First-principles data

rev-vdW-DF2 run on NH3 on the (111) surface of iridium precovered with 9.7 oxygen atoms per nm², surface cell area 1.03 nm² (remark: the layer rearranges into a higher form than its reference, and a lower one may exist; the search may have missed a lower arrangement of the layer) finished: closest N(ads)–Ir(surf) contact = 2.15 angstrom, length of the N–H bond in the adsorbed state = 1.03 angstrom